ZrTaNb₉ (space group No. 8)
functional: r2SCAN-L
remark: doubtful: it includes the strain energy of another functional's geometry
mixing energy relative to Ta₂Nb₉ and Zr₂Nb₉ in the C2/m structure: 7.467 meV per atom